Calculated properties

Si2N2O [Cmc21], O on N's site, charge 0, spin 1/2, about C1 symmetry, nucleus: O with 2 Si at 1.62 to 1.63 Å, 1.62 Å from the atom with the most spin
functional: r2SCAN on HSE06 geometries
remark: this charge is never the stable one
C$_Q$(¹⁷O): -4.18 MHz
Voronoi spin population of the atom: 0.088 electrons

beta-Si3N4 [P63/m], Ti on Si's site, net spin 0 μB at charge 0 and 1 μB at charge -1
functional: HISS
ΔQ (0/-1): 0.98 amu^½ Å
largest shift in atomic position between the relaxed 0 and -1 charge states: 0.09 Å

a-HfO$_2$ (6.7 OH/nm²), reaction O-H* + SiMe3(NEt2) → O-SiMe3* + HNEt2 (SiMe3(NEt2) = (diethylamino)trimethylsilane), 1.19 nm² supercell, gas pressure 10 Pa
functional: transition-state theory on optB88-vdW//r2SCAN+rVV10
remark: not checked against measurements; one patch of a glass that a learned potential made
Arrhenius activation energy for desorption of the gaseous product at 250 °C: 0.62 eV
log10 k$_{des}$ (k$_{des}$ in s⁻¹) for the gaseous product at 250 °C: 11.0

gas-phase reaction WCl5(SMe) → WCl5 + SMe
functional: a collision-limit estimate on CCSD(T)//PBE0-D3(BJ)
remark: not checked against measurements; spin-orbit coupling is treated only roughly
log10 k$_∞$ (s⁻¹), upper bound, 200 °C: 2.8
log10 k$_∞$ (s⁻¹), upper bound, 300 °C: 5.5
log10 k$_∞$ (s⁻¹), upper bound, 400 °C: 7.4

Ga$_2$O$_3$ with an amorphous structure, reaction Ga-O + H2O → Ga-OH + H-O of one molecule with one Ga-O bond, at a typical 1.84 Å bond making Ga–O–Ga angles of 99° and 129°, target Ga bonded to 5 O, leaving O to 3 Ga
functional: PBE0-D3(BJ) on r2SCAN+rVV10 geometries
remark: barely checked against measurements; a learned potential made the glass; other bonds change too; probably about 0.2 eV too low, to judge by coupled cluster on molecules; the search is unsure in glasses with a metal; includes the molecule's move from another atom, where it may react more easily; the attacked bond doesn't fully break
E$_a$ (from the molecule's lowest state next to the bond): 1.88 eV

perovskite-phase SrTiO$_3$ with 1 scandium and 1 niobium co-substituted for titanium in every 4 formula units, stress-free P1 structure, lowest-energy arrangement identified
functional: r2SCAN+rVV10
remark: not checked against measurements
average distance from Nb to its bonded neighbors: 1.977 Å
shortest bond distance involving niobium: 1.957 Å
effective coordination number (ECoN) of Nb: 6
largest deviation of Nb from its ideal lattice site: 0.02 Å
largest deviation of O from its ideal lattice site: 0.45 Å

a free-standing (101) film of 8 cation layers cut from polar orthorhombic (Pca21) ZrO2, polar axis c, with 5 H2O taken up on each face per 37 Å² cell
functional: r2SCAN on r2SCAN+rVV10 geometries
remark: the same calculation in r2SCAN+rVV10 missed its lab check; includes the effect of the field from its faces' net charge; it may have no barrier to the lower form; only metastable
E$_{ads}$ per H$_2$O on the clean slab (negative if exothermic): -1.130 eV

electron-impact fragmentation of SnF$_4$(AsH$_3$) gas into the anion SnF$_4$⁻ and the cation AsH$_3$⁺
functional: B2GP-PLYP-D3(BJ)//ωB97X-D3(BJ)
remark: not checked against measurements
thermochemical threshold at 0 K: 7.70 eV

gas-phase dissociative electron attachment e⁻ + tBuOH → tBu⁻ + OH, parent molecule: tert-butanol
functional: CCSD(T)//ωB97X-D3(BJ)
remark: not checked against measurements
thermochemical threshold at 0 K: 4.09 eV

bare TiN(100) slab, reaction MoCp2H2 → MoH2(C5H5)* + C5H5* (MoCp2H2 = bis(cyclopentadienyl)dihydridomolybdenum) at a full inhibitor layer of bis(dimethylamino)dimethylsilane (bound by SiMe2(NMe2)2 → SiC4H12N* + C2H6N*; 1.1 per nm²), 1.78 nm² surface unit cell
functional: optB88-vdW//r2SCAN+rVV10
remark: not checked against measurements; its electronic state is in doubt
E$_a$ from the adsorbed state: 2.34 eV

antipolar orthorhombic (Pbca) HfO2 with Zr on 50% of the cation sites, with the dopants filling adjacent cation planes in turn, normal to the polar phase's a axis, stress-free, Hf16Zr16O64 cell
functional: r2SCAN
remark: not checked against measurements
ΔE vs. Pca2_1: -13.3 meV per formula unit

product complex of the gas-phase reaction NH3 + Si(OH)3(Si(OH)3) → SiH(OH)3 + Si(OH)3(NH2), singlet; second reactant: a molecular model of an oxygen vacancy, which is an Si-Si bond; surface modeled: silica
functional: ωB97M-V//ωB97X-D3(BJ)
remark: not checked against measurements
enthalpy relative to the separated reactants at 298 K: -142.8 kJ/mol

O-site N in amorphous In-Zn mixed oxide ([In]:[Zn] = 1:3), former O site (originally 3 × Zn at 1.97/1.99/2.06 Å, 1 × In at 2.22 Å), E$_F$ at CB edge, vs. 1/2 N$_2$ and 1/2 O$_2$
functional: r2SCAN
remark: a learned potential made the glass; not checked against measurements, and a related check on crystals missed; one site in one model
defect formation energy, q = +1: 5.18 eV
defect formation energy, q = -1: 4.07 eV

gaseous MoCl3(NH2), name: amidotrichloromolybdenum
functional: binary-encounter-Bethe (BEB) theory on Hartree-Fock orbitals with an ωB97M-V threshold
remark: not checked against measurements; Hartree-Fock's electronic state may differ from DFT's
Maxwell-averaged electron ionisation rate coefficient ⟨σv⟩ at T$_e$ = 2 eV: 3e-16 m³/s
Maxwell-averaged electron ionisation rate coefficient ⟨σv⟩ at T$_e$ = 3 eV: 2.6e-15 m³/s
Maxwell-averaged electron ionisation rate coefficient ⟨σv⟩ at T$_e$ = 5 eV: 1.9e-14 m³/s
Maxwell-averaged electron ionisation rate coefficient ⟨σv⟩ at T$_e$ = 10 eV: 1e-13 m³/s

a-Al$_2$O$_3$ (7.2 OH/nm²), reaction MoF6 → MoF5* + F* at a full inhibitor layer of bis(dimethylamino)dimethylsilane (bound by SiMe2(NMe2)2 + H* → SiC4H12N* + C2H7N; 1.8 per nm²), 1.11 nm² supercell, gas pressure 10 Pa
functional: transition-state theory on r2SCAN+rVV10
remark: not checked against measurements; from a constrained structure, not a true saddle; in the adsorbed product the ligand only bridges to the surface; one patch of a glass that a learned potential made; other bonds change too; the slab has a lower form; the top may be a constrained point on the way into the layer; with estimated vibrations
log10 k$_r$ (reverse reaction, k$_r$ in s⁻¹) at 400 °C: -3.1

amorphous InGaZnO4 with 6.9 OH per nm², Ga atom (in C2H6GaO; bonded to C and O, and to 2 O of the surface) of the adsorbed product of the step O-GaEt2* + H2O → O-GaEt(OH)* + C2H6 (earlier: GaEt3 binds at O-H and loses Et as C2H6), coverage 0.86 per nm²
functional: PBEsol ΔSCF on r2SCAN+rVV10 geometries
remark: its lab check passed, but had no case like this; one small patch, and a learned potential made the glass; the surface is metastable, as it has a lower form; the product may have lower forms
XPS chemical shift of Ga 2p3/2 from the substrate component: 0.66 eV

fluorosilicate glass (SiOF) with 7 atomic percent fluorine (model composition Si$_{36}$F$_8$O$_{68}$), reaction Si-F + H2O → Si-OH + HF of one molecule with one Si-F bond, one bond (1.58 Å) selected as representative, nearest neighbors of the attacked Si: F 1.58 Å, O 1.60 Å, O 1.62 Å, O 1.62 Å, leaving F bonded to 1 Si
functional: PBE0-D3(BJ) on r2SCAN+rVV10 geometries
remark: the same calculation in r2SCAN+rVV10 missed its lab check on reaction energies; the glass is a bond-switching model
reaction energy (relative to the gas-phase molecule and pristine glass, by-product in the gas phase, negative if exothermic): 0.31 eV

Lu$_4$Ni$_{13}$C$_4$ [Cmmm, no. 65], r²SCAN geometry, c < a < b setting
functional: r2SCAN + SOC
ballistic conductance per unit area across the (001) plane: 0.256 ×10¹⁵ S/m²
ballistic conductance per unit area across the (100) plane: 0.278 ×10¹⁵ S/m²
ballistic conductance per unit area across the (010) plane: 0.280 ×10¹⁵ S/m²
ballistic conductance per unit area across the (110) plane: 0.300 ×10¹⁵ S/m²
ballistic conductance per unit area across the (101) plane: 0.263 ×10¹⁵ S/m²
ballistic conductance per unit area across the (011) plane: 0.269 ×10¹⁵ S/m²

amorphous hydrogenated silicon with 10 at.% hydrogen content (simulated as H$_{12}$Si$_{108}$), reaction Si-H + H2 → Si-H + H2 of one molecule with one Si-H bond, 3 typical bonds, averaged
functional: r2SCAN on r2SCAN+rVV10 geometries
remark: barely checked against measurements; a learned potential made the glass; probably about 0.2 eV too low, to judge by coupled cluster on molecules
E$_a$ (from the molecule's lowest state next to the bond): 2.30 eV

4H-SiC, O$_{\mathrm{i}}$, most stable configuration on the diffusion path
functional: HSE06
remark: a rival form or path lies close; not checked against measurements
relaxation volume ΔV$_{rel}$ of the 0 charge state: 9.8 Å^3

B-doped wurtzite AlN with B on 16.7% of cation sites, film orientation (0001), +1% biaxial strain, Al$_{40}$B$_8$N$_{48}$ simulation cell, one quasi-random structure
functional: r2SCAN+rVV10
remark: not checked against measurements
cell length a: 3.048 Å
c lattice parameter: 4.814 Å

amorphous SiO2 with 4.1 OH per nm², reaction O-[C5H13O2Si]* + MoOCl4 → O-MoCl4(O[C5H13O2Si])* at a full inhibitor layer of trimethoxy(propyl)silane (bound by Si(nPr)(OMe)3 + H* → SiC5H13O2* + CH4O; 2.8 per nm²), less one molecule per cell,, 1.45 nm² cell, gas at 10 Pa
functional: transition-state theory on rev-vdW-DF2//r2SCAN+rVV10
remark: not checked against measurements; an unconfirmed saddle; one patch of a glass that a learned potential made; the product can fall back, so it assumes a further step that takes 1 s; the slab has a lower form; with estimated vibrations
log10 of the site-normalized net reaction rate in s⁻¹ at 250 °C, with competing channels neglected: -17.1
log10 of the site-normalized net reaction rate in s⁻¹ at 400 °C, with competing channels neglected: -14.5
log10 of the site-normalized net reaction rate in s⁻¹ at 550 °C, with competing channels neglected: -14.4

bond scission of adsorbed CH$_3$C(O)CC(CH)O that gives CH$_2$C(O)CC(CH)O* and H* on molybdenum (110)
functional: r2SCAN+rVV10//rev-vdW-DF2
remark: not checked against measurements
ΔE$_{rxn}$ (species adsorbed separately): -0.07 eV

amorphous 5:1:3 indium-gallium-zinc oxide, In atom (bonded to 4 O; to 5 O without the defect; 2.53 Å from the defect) at an O vacancy (charge 0; the missing O was bonded to 4 In; nearest metals In at 1.8 Å, In at 2.2 Å, In at 2.3 Å, In at 2.5 Å and In at 3.7 Å)
functional: r2SCAN
remark: not checked against measurements; a learned potential made the glass; with the core hole its sign may differ
initial-state In 1s binding energy relative to the average for indium in the defect-free film: 0.60 eV
In 1s BE shift (initial state only, same atom, defective minus pristine): 0.31 eV

bond scission of adsorbed Ir(CH$_2$CHCHCH$_2$) that gives Ir(CH$_2$CHCCH$_2$)* and H* on iridium (211)
functional: RPBE//rev-vdW-DF2
remark: this method puts whole depositions too far uphill
ΔE$_{rxn}$ (species adsorbed separately): 0.27 eV

ordered ZrSb$_{0.5}$P$_{0.5}$ [P6$_3$/mmc, no. 194], after r2SCAN structural relaxation
functional: LAK + Boltzmann transport with a constant relaxation time
remark: the same calculation in r2SCAN missed its lab check on Hall coefficients for a constant mean free path
ordinary R$_H$ (B ∥ a, B → 0, 295 K): -9.39 ×10⁻¹⁰ m³/C
low-field ordinary Hall coefficient R$_H$ at 295 K for B ∥ c: -6.40 ×10⁻¹⁰ m³/C
ordinary Hall effect (OHE) coefficient averaged over orientations at 295 K (weak field, negative for electrons): -8.39 ×10⁻¹⁰ m³/C

t-Hf$_{0.5}$Zr$_{0.5}$O$_2$ (101) slab in vacuum (P42/nmc, 6 cation layers), indexed on a 3.6 × 3.6 × 5.2 Å cell, Hf and Zr in alternate planes, bare, doped with 2 Gd for Hf and 1 O vacancy per 45 Å² cell, dopants in the second cation layer
functional: PBEsol on r2SCAN+rVV10 geometries
remark: the same calculation in r2SCAN+rVV10 missed its lab check; the doped film is only metastable with the dopants in the middle
segregation energy relative to the film center (negative if favorable): -0.482 eV per Gd

Cu solute atom at the Σ3 (111) symmetric tilt grain boundary about [1$\bar{1}$0] in fcc Al, 0.83 nm² per solute atom
functional: r2SCAN
remark: only its sign was checked against measurements
Rice-Wang embrittlement energy per solute atom, signed negative for embrittlers and positive for cohesion enhancers, solute not redistributed after cleavage: 0.13 eV
W$_{sep}$(segregated) − W$_{sep}$(clean), as-cleaved solute position: 0.03 J m⁻²

L12 YPt$_3$, after r2SCAN structural relaxation
functional: LAK
mean Fermi velocity v$_F$: 5.82 ×10⁵ m/s

gaseous SiHFCl, name: chlorofluorosilyl radical
functional: ωB97M-V//ωB97X-D3(BJ)
Si 3p component of the MO emptied upon vertical ionization: 45 %
Si 3s component of the MO emptied upon vertical ionization: 20 %
Cl 3p component of the MO emptied upon vertical ionization: 14 %
H 1s component of the MO emptied upon vertical ionization: 8 %
F 2p component of the MO emptied upon vertical ionization: 6 %
vacated-MO fraction outside the free atoms' occupied AO shells (vertical ionization): 5 %

cleavage of hydrogen from surface-bound CH$_3$O, with HCHO and H both staying adsorbed, on Al$_3$Ta(110) terminated by aluminum
functional: RPBE//rev-vdW-DF2
remark: not checked against measurements
ΔE$_{rxn}$ (species adsorbed separately): 1.45 eV

2H-stacked WS$_2$ (P63/mmc) in which vanadium substitutes for 2% of the tungsten atoms (impurity density 3.7×10²⁰ cm⁻³), layered bulk crystal, periodic neutral dopants, pristine r2SCAN+rVV10 cell, no SOC
functional: TASK on r2SCAN+rVV10 geometries
remark: not checked against measurements
ε$_v$ − ε$_F$: 0.250 eV
E$_{CBM}$ − E$_F$: 1.585 eV